Simulation summary

Mo(110)/amorphous Al2O3/Mo(110) with an excess of 6.2 O atoms nm⁻², Y on Al's site (2.4 Å into the amorphous Al2O3 from the electrode's outer plane; nearest its centre are Y at 0.0 Å, O at 2.1 Å and O at 2.1 Å) in a stack by PBEsol on r2SCAN geometries (remark: atoms' shifts narrowly missed their lab check; one small model of the interface; the stack has a lower, rebuilt form) → initial-state Al 2p binding-energy shift caused by the defect (one atom 3.3 Å from the defect's centre) 0.02 eV, initial-state Al 2p binding-energy shift caused by the defect (one atom 3.4 Å from the defect's centre) 0.05 eV, initial-state Mo 3d binding-energy shift caused by the defect (one atom 3.5 Å from the defect's centre) -0.10 eV, initial-state O 1s binding-energy shift caused by the defect (one atom 3.7 Å from the defect's centre) -0.40 eV